{"formula": "otherwise H-passivated (110) surface of Si", "case": "band of the antisymmetric B-H stretch of BH2 bonded to Si (one mode per cell) at the reacting site after the step BH3(g) → BH2* + H* (at two bonded surface atoms (bare Si and bare Si)), in-plane cell area of 1.3 nm²", "xc": "r²SCAN+rVV10", "remark": "not checked against measurements; this method's intensities are noisy on Si and Ge, and weak ones by twofold or more; the product may have lower forms", "absolute IR intensity A per cell (E-field perpendicular to the surface) [km/mol]": 1.0}
{"formula": "α-cristobalite SiO2(101) slab bearing 4.9 single silanols (≡Si-OH) per square nanometer of surface", "case": "band of the skeletal bend at CH bonded to two C and Hf (mixed with the skeletal bend at Hf bonded to five C, two N and O; bend of CH bonded to two C and Hf; the higher in wavenumber of 2 such; 2 modes per cell) at the reacting site before the step O-Hf(C5H5)(NMe2)2* → O-HfH(C5H5)(NMe2)* + MeN=CH2 (earlier: HfCp(NMe2)3 binds at O-H and loses NMe2 as HNMe2), in-plane cell area of 1.6 nm²", "xc": "rev-vdW-DF2", "remark": "not checked against measurements", "absolute IR intensity A per cell (E-field perpendicular to the surface) [km/mol]": 0.3}